Relaxed structures from a DFT study of Te on N's site at the intrinsic stacking fault on (111) in AlN (F-43m)

They can include metastable forms, forms that only their symmetry keeps from distorting, and reference structures, such as a clean host or a free molecule. Many lattices were held, and may come from another functional. Learned potentials proposed many of the starting structures, and made any amorphous part.

A periodic cell with the fault and a point defect at one site (132 Al, 131 N and 1 Te atoms, charge +1), relaxed in r2SCAN:
264
Lattice="9.2651 -5.3492 0 0 10.6984 0 0 0 27.6933" pbc="T T T"
Al 4.635 -2.675 0.035
Al 7.725 -2.677 0.044
Al 0 0 0.04
Al 3.089 0 0.04
Al 6.179 -0.001 0.035
Al 1.545 2.675 0.04
Al 4.629 2.673 0.044
Al 7.719 2.674 0.035
Al 6.175 5.348 0.035
Al 0 5.352 0.035
Al 3.089 5.352 0.035
Al 1.545 8.029 0.044
N 4.634 -2.675 1.921
N 7.723 -2.675 1.927
N 0 0 1.926
N 3.089 0 1.926
N 6.178 0 1.921
N 1.544 2.675 1.926
N 4.631 2.674 1.927
N 7.72 2.674 1.921
N 6.176 5.349 1.921
N 0 5.351 1.921
N 3.089 5.351 1.921
N 1.544 8.026 1.927
Al 6.177 -3.567 2.55
Al 4.634 -0.892 2.549
Al 7.722 -0.891 2.55
Al 6.176 1.782 2.55
Al 1.544 4.459 2.549
Al 4.632 4.458 2.55
Al 7.72 4.457 2.549
Al 0 7.134 2.55
Al 3.089 7.134 2.55
Al 1.544 -0.89 2.554
Al 0.001 1.783 2.554
Al 3.087 1.783 2.554
N 6.177 -3.567 4.438
N 1.544 -0.89 4.441
N 4.634 -0.892 4.438
N 7.722 -0.891 4.437
N 0.001 1.783 4.441
N 3.087 1.783 4.441
N 6.176 1.782 4.437
N 1.544 4.459 4.438
N 4.631 4.458 4.438
N 7.719 4.457 4.438
N -0.001 7.134 4.438
N 3.089 7.134 4.437
Al 7.721 -4.458 5.061
Al 3.089 -1.782 5.061
Al 6.178 -1.784 5.06
Al 1.544 0.892 5.065
Al 4.632 0.891 5.061
Al 7.721 0.892 5.058
Al 0.001 3.566 5.061
Al 3.087 3.566 5.061
Al 6.175 3.565 5.06
Al 1.544 6.243 5.06
Al 4.632 6.241 5.058
Al -0.001 8.917 5.061
N 7.72 0.892 6.947
N 4.632 6.241 6.947
N 7.722 -4.459 6.953
N 3.088 -1.781 6.953
N 6.179 -1.784 6.951
N 1.544 0.892 6.957
N 4.631 0.891 6.953
N 0.001 3.566 6.953
N 3.086 3.566 6.953
N 6.173 3.565 6.951
N 1.544 6.244 6.951
N -0.001 8.917 6.953
Al 4.633 -2.675 7.566
Al 7.723 -2.676 7.572
Al 0 0.001 7.575
Al 3.087 0.001 7.575
Al 6.177 0 7.566
Al 1.544 2.674 7.575
Al 4.629 2.673 7.572
Al 7.72 2.674 7.566
Al 6.175 5.349 7.566
Al -0.001 5.35 7.566
Al 3.088 5.35 7.566
Al 1.544 8.027 7.572
N 7.725 -2.677 9.468
N 0.001 0.001 9.472
N 3.086 0.001 9.472
N 6.177 0.001 9.457
N 9.264 0 9.457
N 1.544 2.673 9.472
N 4.627 2.672 9.468
N 7.72 2.674 9.457
N 3.088 5.35 9.457
N 6.175 5.35 9.457
N 1.543 8.029 9.468
N 4.632 8.023 9.457
Al 1.543 -0.888 10.092
Al 4.636 -0.894 10.072
Al 7.719 -0.89 10.074
Al 0.002 1.782 10.092
Al 3.085 1.782 10.093
Al 6.178 1.783 10.074
Al 9.263 1.781 10.074
Al 1.543 4.462 10.072
Al 4.633 4.459 10.074
Al 7.716 4.455 10.072
Al 3.089 7.131 10.074
Al 6.174 7.133 10.074
N 1.543 -0.887 12.004
N 4.639 -0.895 11.963
N 7.716 -0.888 11.967
N 0.003 1.781 12.004
N 3.083 1.781 12.004
N 6.181 1.785 11.967
N 9.263 1.778 11.967
N 1.543 4.466 11.963
N 4.636 4.461 11.967
N 7.713 4.454 11.963
N 3.088 7.128 11.967
N 6.171 7.134 11.967
Al 6.18 -1.785 12.591
Al 9.264 -1.763 12.576
Al 1.543 0.892 12.626
Al 4.649 0.883 12.576
Al 7.72 0.892 12.591
Al 3.088 3.586 12.576
Al 6.172 3.564 12.591
Al 9.248 3.556 12.576
Al 1.543 6.245 12.591
Al 4.632 6.241 12.591
Al 7.703 6.232 12.575
Al 3.104 8.905 12.576
N 6.181 -1.786 14.481
N 9.261 -1.749 14.453
N 4.663 0.878 14.453
N 7.72 0.892 14.479
N 9.237 3.546 14.453
N 3.091 3.6 14.453
N 6.171 3.563 14.481
N 1.543 6.247 14.481
N 4.632 6.241 14.479
N 7.689 6.227 14.453
N 3.115 8.895 14.453
N 1.543 0.892 14.589
Al 9.179 -3.517 15.009
Al 3.173 1.833 15.009
Al 1.543 9.709 15.009
Al 4.638 -0.895 15.09
Al 7.713 -0.882 15.095
Al 6.188 1.784 15.095
Al 9.259 1.773 15.095
Al 1.543 4.466 15.09
Al 4.639 4.468 15.095
Al 7.713 4.454 15.09
Al 3.093 7.122 15.095
Al 6.164 7.134 15.095
N 9.191 -3.523 16.879
Al 1.543 0.892 16.924
N 3.161 1.826 16.879
N 1.544 9.722 16.879
N 6.167 -3.562 16.985
N 4.627 -0.888 16.986
N 7.712 -0.886 16.985
N 6.185 1.787 16.985
N 9.264 1.773 16.985
N 1.544 4.452 16.986
N 4.64 4.464 16.985
N 7.725 4.461 16.986
N 3.089 7.123 16.985
Al 6.175 -1.782 17.603
Al 9.258 -1.771 17.598
Al 4.646 0.892 17.598
Al 7.72 0.892 17.598
Al 3.095 3.579 17.598
Al 6.178 3.567 17.603
Al 9.257 3.554 17.598
Al 1.544 6.239 17.603
Al 4.632 6.241 17.598
Al 7.706 6.241 17.598
Al 3.095 8.904 17.598
Te 1.544 0.892 19.377
N 6.189 -1.79 19.509
N 9.22 -1.69 19.515
N 4.735 0.884 19.516
N 7.721 0.892 19.495
N 9.207 3.481 19.515
N 6.164 3.559 19.509
N 3.133 3.66 19.515
N 4.632 6.241 19.495
N 7.618 6.233 19.515
N 1.544 6.255 19.509
N 3.146 8.83 19.515
Al 6.25 -0.021 20.147
Al 9.246 0.074 20.147
Al 7.666 2.622 20.147
Al 6.103 5.328 20.147
Al 3.107 5.424 20.147
Al 4.687 7.971 20.147
Al 7.724 -2.676 20.151
Al 4.629 2.673 20.151
Al 1.544 8.028 20.151
Al 3.452 -0.21 20.303
Al 1.544 3.095 20.303
Al 8.901 5.139 20.303
N 4.653 -2.679 22.046
N 7.732 -2.68 22.041
N 6.191 -0.015 22.046
N 4.622 2.669 22.041
N 7.701 2.67 22.046
N 6.163 5.335 22.046
N 0.006 5.37 22.046
N 3.083 5.37 22.046
N 1.544 8.036 22.041
N 3.144 -0.032 22.129
N 1.545 2.739 22.129
N 9.21 5.318 22.129
Al 9.261 -3.563 22.699
Al 7.739 -0.897 22.685
Al 3.093 1.786 22.699
Al 6.163 1.771 22.685
Al 9.261 1.801 22.685
Al 4.615 4.453 22.685
Al 6.191 7.12 22.685
Al 3.093 7.151 22.685
Al 1.544 9.802 22.699
Al 4.684 -0.921 22.751
Al 7.67 4.428 22.751
Al 1.545 4.518 22.751
N 1.545 -0.89 24.584
N 4.652 -0.902 24.613
N 7.73 -0.894 24.571
N 0.001 1.783 24.584
N 3.088 1.783 24.584
N 6.17 1.778 24.571
N 9.264 1.792 24.571
N 7.702 4.447 24.613
N 1.545 4.48 24.613
N 4.625 4.455 24.571
N 3.09 7.141 24.571
N 6.184 7.127 24.571
Al 3.09 -1.78 25.221
Al 6.195 -1.793 25.224
Al 1.545 0.892 25.218
Al 4.632 0.889 25.22
Al 7.721 0.892 25.204
Al 0.003 3.567 25.221
Al 3.086 3.567 25.22
Al 6.159 3.556 25.224
Al 9.264 3.569 25.221
Al 4.633 6.241 25.204
Al 7.722 6.238 25.221
Al 1.545 6.262 25.224
N 7.721 -4.458 27.103
N 3.089 -1.782 27.103
N 6.185 -1.787 27.104
N 1.545 0.892 27.102
N 4.633 0.891 27.103
N 7.721 0.892 27.09
N 0.001 3.567 27.103
N 3.088 3.566 27.103
N 6.17 3.562 27.104
N 1.545 6.25 27.104
N 4.633 6.241 27.09
N 0 8.916 27.103

A periodic cell with the fault and a point defect at one site (132 Al, 131 N and 1 Te atoms, charge +1), relaxed in r2SCAN:
264
Lattice="9.2651 -5.3492 0 0 10.6984 0 0 0 27.6933" pbc="T T T"
Al 7.725 -2.677 0.024
Al 6.253 -0.021 0.018
Al 9.244 0.078 0.018
Al 7.663 2.619 0.018
Al 4.627 2.672 0.025
Al 6.098 5.328 0.018
Al 3.107 5.427 0.018
Al 1.543 8.03 0.024
Al 4.689 7.968 0.018
Al 3.478 -0.225 0.19
Al 1.543 3.126 0.19
Al 8.874 5.124 0.19
N 4.654 -2.68 1.918
N 7.732 -2.682 1.914
N 6.192 -0.016 1.918
N 4.62 2.668 1.914
N 7.699 2.669 1.918
N 6.161 5.333 1.917
N 0.006 5.37 1.918
N 3.082 5.37 1.918
N 1.544 8.037 1.914
N 3.15 -0.036 2.013
N 1.544 2.746 2.013
N 9.203 5.313 2.013
Al 9.259 -3.563 2.577
Al 4.689 -0.924 2.632
Al 7.74 -0.898 2.558
Al 3.093 1.786 2.577
Al 6.162 1.769 2.558
Al 9.26 1.802 2.558
Al 7.665 4.425 2.632
Al 1.544 4.523 2.632
Al 4.614 4.452 2.558
Al 6.191 7.118 2.558
Al 3.093 7.152 2.558
Al 1.544 9.8 2.577
N 7.731 -0.895 4.444
N 6.17 1.776 4.444
N 9.264 1.792 4.443
N 4.624 4.454 4.444
N 3.091 7.141 4.444
N 6.185 7.126 4.444
N 1.545 -0.892 4.46
N 4.655 -0.905 4.491
N 0.001 1.782 4.46
N 3.088 1.782 4.46
N 7.7 4.444 4.491
N 1.545 4.482 4.491
Al 3.091 -1.781 5.096
Al 6.198 -1.795 5.1
Al 1.545 0.891 5.094
Al 4.632 0.888 5.096
Al 7.722 0.891 5.077
Al 0.004 3.566 5.096
Al 3.086 3.566 5.096
Al 6.157 3.554 5.1
Al 9.263 3.568 5.096
Al 4.633 6.24 5.077
Al 7.723 6.237 5.096
Al 1.545 6.264 5.1
N 7.723 -4.458 6.977
N 3.091 -1.783 6.977
N 6.187 -1.788 6.979
N 1.546 0.891 6.977
N 4.634 0.891 6.977
N 7.723 0.891 6.963
N 0.002 3.566 6.977
N 3.09 3.566 6.977
N 6.17 3.561 6.979
N 4.635 6.24 6.963
N 1.546 6.25 6.979
N 0.001 8.915 6.977
Al 4.637 -2.676 7.603
Al 7.727 -2.677 7.612
Al 0.002 0 7.608
Al 3.09 0 7.608
Al 6.181 -0.001 7.603
Al 1.546 2.674 7.608
Al 4.63 2.672 7.612
Al 7.72 2.673 7.603
Al 6.176 5.348 7.603
Al 0.002 5.352 7.603
Al 3.09 5.352 7.603
Al 1.546 8.029 7.612
N 4.636 -2.675 9.488
N 7.725 -2.675 9.495
N 0.003 0.001 9.493
N 3.091 0 9.493
N 6.18 0 9.488
N 1.547 2.675 9.493
N 4.634 2.674 9.495
N 7.723 2.674 9.488
N 6.178 5.349 9.488
N 0.002 5.351 9.488
N 3.091 5.351 9.488
N 1.547 8.026 9.495
Al 6.179 -3.566 10.118
Al 1.547 -0.89 10.121
Al 4.636 -0.892 10.117
Al 7.724 -0.891 10.118
Al 0.003 1.783 10.121
Al 3.09 1.783 10.121
Al 6.179 1.783 10.118
Al 1.547 4.459 10.117
Al 4.635 4.458 10.118
Al 7.723 4.458 10.117
Al 0.002 7.133 10.118
Al 3.092 7.133 10.118
N 6.179 -3.565 12.005
N 1.547 -0.89 12.007
N 4.636 -0.891 12.004
N 7.724 -0.89 12.005
N 0.003 1.784 12.007
N 3.091 1.784 12.007
N 6.18 1.784 12.005
N 1.547 4.459 12.004
N 4.635 4.459 12.005
N 7.723 4.459 12.004
N 0.002 7.133 12.005
N 3.092 7.133 12.005
Al 7.723 -4.456 12.628
Al 3.091 -1.782 12.629
Al 6.18 -1.782 12.629
Al 1.547 0.893 12.63
Al 4.636 0.893 12.628
Al 7.724 0.893 12.629
Al 0.003 3.568 12.628
Al 3.091 3.568 12.628
Al 6.179 3.567 12.629
Al 1.547 6.242 12.628
Al 4.635 6.242 12.629
Al 0.002 8.916 12.628
N 7.722 -4.455 14.508
N 3.091 -1.782 14.508
N 6.179 -1.781 14.509
N 1.547 0.893 14.509
N 4.636 0.894 14.508
N 7.723 0.893 14.508
N 0.001 3.569 14.508
N 3.091 3.569 14.508
N 6.179 3.568 14.509
N 1.546 6.243 14.508
N 4.635 6.243 14.508
N 0.002 8.916 14.508
Al 6.178 -3.564 15.119
Al 1.546 -0.89 15.117
Al 4.634 -0.889 15.116
Al 7.722 -0.889 15.119
Al 0.001 1.785 15.116
Al 3.091 1.785 15.117
Al 6.18 1.785 15.119
Al 1.546 4.459 15.116
Al 4.635 4.46 15.119
Al 7.724 4.46 15.116
Al 0.002 7.133 15.119
Al 3.091 7.133 15.119
N 6.176 -3.562 17.003
N 1.546 -0.89 16.998
N 4.631 -0.887 16.998
N 7.72 -0.888 17.002
N 0.001 1.786 16.998
N 3.091 1.786 16.998
N 6.18 1.787 17.003
N 1.546 4.457 16.998
N 4.636 4.461 17.003
N 7.725 4.462 16.998
N 0.002 7.132 17.002
N 3.09 7.132 17.003
Al 7.721 -4.455 17.604
Al 3.089 -1.782 17.604
Al 6.173 -1.778 17.605
Al 1.545 0.894 17.599
Al 4.635 0.895 17.604
Al 7.722 0.894 17.614
Al 0 3.569 17.604
Al 3.091 3.569 17.604
Al 6.183 3.571 17.605
Al 1.546 6.237 17.605
Al 4.634 6.243 17.614
Al 0.002 8.916 17.604
N 7.72 -4.451 19.499
N 6.164 -1.773 19.498
N 9.262 -1.782 19.499
N 1.545 0.894 19.495
N 4.634 0.898 19.5
N 7.721 0.894 19.512
N 3.093 3.568 19.5
N 6.19 3.576 19.499
N 1.545 6.228 19.498
N 4.633 6.243 19.512
N 0.003 8.915 19.499
N 3.086 8.915 19.5
Al 9.264 -5.347 20.102
Al 4.627 -2.67 20.125
Al 7.705 -2.663 20.098
Al 3.09 0.002 20.103
Al 6.173 0.006 20.125
Al 9.264 -0.003 20.125
Al 1.544 2.678 20.103
Al 4.648 2.686 20.098
Al 7.726 2.678 20.125
Al 3.09 5.346 20.125
Al 6.181 5.355 20.125
Al 1.544 8.008 20.098
N 4.62 -2.669 22.026
N 7.685 -2.652 21.987
N 0.003 0.004 22.005
N 3.084 0.004 22.005
N 6.167 0.01 22.026
N 9.262 -0.01 22.026
N 1.544 2.673 22.005
N 4.667 2.697 21.987
N 7.732 2.68 22.026
N 3.09 5.34 22.027
N 6.185 5.36 22.026
N 1.543 7.985 21.987
Al 6.166 -3.556 22.639
Al 9.216 -3.536 22.555
Al 4.627 -0.886 22.644
Al 7.708 -0.884 22.639
Al 3.136 1.813 22.555
Al 6.186 1.793 22.64
Al 1.544 4.454 22.643
Al 4.644 4.465 22.639
Al 7.725 4.463 22.643
Al 0.001 7.121 22.639
Al 3.086 7.122 22.639
Al 1.543 9.753 22.555
N 9.208 -3.532 24.446
N 3.142 1.816 24.446
N 1.543 9.744 24.446
N 6.168 -3.557 24.542
N 7.709 -0.888 24.542
N 6.182 1.792 24.542
N 4.641 4.461 24.542
N 0.002 7.124 24.542
N 3.084 7.124 24.542
N 4.626 -0.887 24.551
N 1.543 4.452 24.551
N 7.725 4.462 24.55
Al 1.542 0.893 24.658
Al 6.173 -1.78 25.172
Al 9.257 -1.768 25.162
Al 4.646 0.892 25.163
Al 7.72 0.893 25.159
Al 3.094 3.581 25.162
Al 6.178 3.569 25.171
Al 9.255 3.555 25.162
Al 1.543 6.238 25.171
Al 4.631 6.242 25.159
Al 7.704 6.241 25.162
Al 3.095 8.904 25.162
N 6.189 -1.79 27.078
N 9.219 -1.687 27.082
Te 1.543 0.892 27.054
N 4.736 0.883 27.082
N 7.72 0.892 27.057
N 9.204 3.48 27.082
N 6.162 3.559 27.078
N 3.132 3.661 27.082
N 4.631 6.241 27.057
N 7.615 6.233 27.082
N 1.543 6.256 27.077
N 3.147 8.829 27.082

A periodic cell with the fault and a point defect at one site (132 Al, 131 N and 1 Te atoms, charge +1), relaxed in r2SCAN:
264
Lattice="9.2651 -5.3492 0 0 10.6984 0 0 0 27.6933" pbc="T T T"
N 4.647 -2.678 1.903
N 7.676 -2.576 1.907
Te 0.001 0.004 1.88
N 3.194 -0.005 1.907
N 6.177 0.004 1.884
N 7.662 2.592 1.907
N 4.62 2.671 1.903
N 1.59 2.773 1.907
N 6.073 5.344 1.907
N 0.001 5.368 1.903
N 3.089 5.353 1.884
N 1.605 7.941 1.907
Al 6.182 -3.566 2.544
Al 4.711 -0.909 2.538
Al 7.702 -0.81 2.537
Al 6.12 1.731 2.538
Al 3.085 1.784 2.544
Al 4.556 4.44 2.538
Al 1.565 4.539 2.538
Al 0.001 7.141 2.544
Al 3.147 7.08 2.538
Al 1.935 -1.114 2.708
Al 0.001 2.238 2.708
Al 7.332 4.236 2.708
N 6.19 -3.569 4.433
N 4.649 -0.903 4.437
N 7.728 -0.866 4.436
N 3.077 1.78 4.433
N 6.156 1.783 4.437
N 4.618 4.446 4.437
N 1.539 4.483 4.437
N 3.111 7.132 4.437
N 0.001 7.15 4.433
N 1.607 -0.923 4.531
N 0.001 1.858 4.531
N 7.66 4.427 4.531
Al 7.717 -4.45 5.096
Al 6.197 -1.785 5.076
Al 1.55 0.899 5.096
Al 4.619 0.883 5.076
Al 7.717 0.916 5.076
Al 0.001 3.635 5.15
Al 3.07 3.564 5.076
Al 4.648 6.232 5.076
Al 1.549 6.264 5.076
Al 0.001 8.914 5.096
Al 3.146 -1.811 5.15
Al 6.121 3.538 5.15
N 7.722 -4.453 6.98
N 3.111 -1.79 7.009
N 6.187 -1.781 6.962
N 1.544 0.896 6.98
N 4.626 0.891 6.962
N 7.72 0.906 6.962
N 0.001 3.596 7.009
N 3.08 3.568 6.962
N 6.156 3.559 7.009
N 4.641 6.24 6.962
N 1.547 6.256 6.962
N 0.001 8.921 6.98
Al 4.654 -2.681 7.619
Al 7.725 -2.668 7.616
Al 0.001 0.005 7.615
Al 3.088 0.002 7.616
Al 6.178 0.005 7.596
Al 1.542 2.681 7.616
Al 4.613 2.668 7.619
Al 7.719 2.682 7.615
Al 0.001 5.378 7.619
Al 3.089 5.354 7.596
Al 6.178 5.351 7.616
Al 1.548 8.031 7.616
N 4.642 -2.674 9.497
N 7.722 -2.669 9.496
N 0.001 0.005 9.496
N 3.089 0.005 9.496
N 6.177 0.006 9.481
N 1.544 2.68 9.496
N 4.625 2.675 9.498
N 7.721 2.68 9.496
N 0.001 5.364 9.497
N 3.089 5.355 9.481
N 6.177 5.354 9.496
N 1.545 8.029 9.496
Al 6.182 -3.563 10.13
Al 1.545 -0.886 10.127
Al 4.636 -0.887 10.122
Al 7.722 -0.883 10.121
Al 0.001 1.788 10.127
Al 3.084 1.786 10.13
Al 6.175 1.787 10.121
Al 1.545 4.466 10.122
Al 4.631 4.462 10.122
Al 7.721 4.463 10.127
Al 0.001 7.143 10.13
Al 3.092 7.136 10.121
N 6.179 -3.562 12.012
N 1.545 -0.887 12.01
N 4.634 -0.887 12.006
N 7.721 -0.885 12.006
N 0 1.788 12.01
N 3.087 1.787 12.012
N 6.176 1.787 12.006
N 1.545 4.464 12.006
N 4.631 4.463 12.006
N 7.721 4.463 12.01
N 0 7.139 12.011
N 3.09 7.137 12.006
Al 7.722 -4.453 12.638
Al 3.09 -1.778 12.634
Al 6.178 -1.778 12.635
Al 1.544 0.896 12.638
Al 4.633 0.896 12.635
Al 7.721 0.897 12.635
Al 0 3.573 12.634
Al 3.088 3.571 12.635
Al 6.176 3.571 12.634
Al 1.545 6.247 12.635
Al 4.633 6.245 12.635
Al 0 8.921 12.637
N 7.721 -4.453 14.514
N 3.089 -1.779 14.512
N 6.177 -1.778 14.512
N 1.545 0.896 14.514
N 4.633 0.896 14.512
N 7.721 0.896 14.512
N 0 3.572 14.512
N 3.088 3.571 14.512
N 6.176 3.571 14.512
N 1.545 6.245 14.512
N 4.633 6.245 14.512
N 0 8.92 14.514
Al 6.176 -3.561 15.126
Al 1.545 -0.887 15.126
Al 4.633 -0.887 15.126
Al 7.721 -0.887 15.126
Al 0 1.788 15.126
Al 3.089 1.788 15.126
Al 6.177 1.787 15.126
Al 1.545 4.463 15.126
Al 4.633 4.462 15.126
Al 7.721 4.462 15.126
Al 0 7.136 15.126
Al 3.089 7.137 15.126
N 6.176 -3.562 17.007
N 1.544 -0.888 17.005
N 4.632 -0.887 17.006
N 7.721 -0.888 17.007
N 0 1.787 17.005
N 3.09 1.788 17.007
N 6.177 1.787 17.007
N 1.545 4.461 17.007
N 4.633 4.462 17.007
N 7.721 4.462 17.005
N 0 7.135 17.007
N 3.088 7.136 17.007
Al 7.721 -4.454 17.614
Al 3.088 -1.779 17.615
Al 6.176 -1.779 17.617
Al 1.545 0.896 17.614
Al 4.634 0.896 17.617
Al 7.721 0.894 17.617
Al 0 3.569 17.615
Al 3.089 3.571 17.617
Al 6.178 3.571 17.615
Al 1.544 6.244 17.617
Al 4.632 6.245 17.617
Al 0 8.919 17.614
N 7.72 -4.454 19.507
N 3.085 -1.778 19.506
N 6.175 -1.779 19.51
N 1.545 0.895 19.507
N 4.635 0.896 19.511
N 7.721 0.893 19.511
N 0 3.566 19.506
N 3.091 3.571 19.511
N 6.18 3.571 19.506
N 1.544 6.242 19.511
N 4.631 6.246 19.511
N 0 8.918 19.507
Al 4.627 -2.668 20.124
Al 7.72 -2.671 20.123
Al 0 0.004 20.119
Al 3.089 0.005 20.123
Al 6.177 0.003 20.131
Al 1.546 2.678 20.123
Al 4.638 2.681 20.124
Al 7.722 2.677 20.123
Al 0 5.346 20.124
Al 3.089 5.353 20.131
Al 6.176 5.354 20.123
Al 1.544 8.026 20.123
N 4.62 -2.664 22.017
N 7.717 -2.673 22.018
N 0 0.004 22.014
N 3.089 0.008 22.018
N 6.177 0.003 22.03
N 1.549 2.677 22.018
N 4.646 2.686 22.017
N 7.725 2.675 22.018
N 0 5.337 22.017
N 3.089 5.352 22.03
N 6.176 5.357 22.018
N 1.541 8.024 22.018
Al 6.161 -3.554 22.618
Al 1.546 -0.889 22.621
Al 4.629 -0.884 22.642
Al 7.72 -0.894 22.642
Al 0 1.788 22.621
Al 3.105 1.796 22.618
Al 6.182 1.788 22.642
Al 1.546 4.456 22.642
Al 4.637 4.465 22.642
Al 7.72 4.46 22.62
Al 0 7.117 22.617
Al 3.083 7.137 22.642
N 6.142 -3.542 24.506
N 1.541 -0.887 24.523
N 4.624 -0.88 24.544
N 7.719 -0.9 24.544
N 0 1.783 24.523
N 3.124 1.807 24.506
N 6.189 1.79 24.544
N 1.547 4.449 24.544
N 4.642 4.469 24.544
N 7.725 4.463 24.523
N 0 7.094 24.505
N 3.077 7.139 24.544
Al 7.673 -4.427 25.072
Al 1.593 0.923 25.072
Al 0 8.862 25.072
Al 3.084 -1.777 25.162
Al 6.165 -1.774 25.158
Al 4.644 0.903 25.158
Al 7.723 0.882 25.158
Al 0 3.564 25.162
Al 3.101 3.575 25.158
Al 6.182 3.572 25.162
Al 1.543 6.231 25.158
Al 4.622 6.252 25.158
N 7.666 -4.422 26.964
N 1.6 0.927 26.964
N 0.001 8.854 26.963
N 3.083 -1.777 27.069
N 6.167 -1.777 27.061
N 4.64 0.903 27.061
N 7.725 0.885 27.061
N 0.001 3.563 27.07
N 3.099 3.572 27.061
N 6.183 3.573 27.07
N 1.542 6.234 27.061
N 4.626 6.252 27.061
Al 0.001 0.003 27.177
Al 4.63 -2.669 27.69
Al 7.714 -2.658 27.68
Al 3.104 0.003 27.681
Al 6.177 0.004 27.679
Al 1.552 2.691 27.681
Al 4.636 2.68 27.69
Al 7.713 2.665 27.681
Al 0.001 5.349 27.69
Al 3.089 5.353 27.679
Al 6.162 5.352 27.681
Al 1.553 8.014 27.68
